Simulation summary

Antisite molybdenum on the aluminum sublattice in Al8Mo3 (C2/m) (the 4i Al site whose nearest neighbor is Mo at 2.55 Å, cell with β = 101°) was studied in RPBE + dilute-defect thermodynamics (remark: not checked against measurements), where its low-temperature effective formation energy at exact stoichiometry equals 1.92 eV.